An added Ta atom (bonded to 6 O at 1.86 to 2.35 Å and 1 N at 2.17 Å; 2.4 Å into the amorphous Al2O3 from the electrode's outer plane) at Ta on Al's site (2.4 Å into the amorphous Al2O3 from the electrode's outer plane) in a stack of TaN(001)/a-Al2O3/TaN(001) (+4.8 O/nm²) was studied in r2SCAN ΔSCF (remark: atoms' shifts narrowly missed their lab check; one small model of the interface; the stack has a lower, rebuilt form; a final state screened by an electron from the metal, up to 1 eV under the poorly screened one), where its Ta 4f XPS binding energy difference (solid vs. Fermi level minus gas-phase TaF5 vs. vacuum level) equals -9.78 eV and its Ta 4f XPS peak shift on the binding-energy scale, measured from the mean position inside the defect-free electrode equals 1.95 eV. One impact of a neutral 50 eV Ne atom on adsorbate-free buckled-dimer Si(100)-p(2×2) surface (incident along the normal, on a line that passes 1.79 Å from Si at the top and 0.84 Å from Si 1.4 Å below the top, slab at 0 K, at the moment of the greatest force on the projectile) was studied in r2SCAN (remark: not checked against measurements; one trajectory, not a mean), where its P.E. w.r.t. the resting slab and a non-interacting projectile equals 14.59 eV.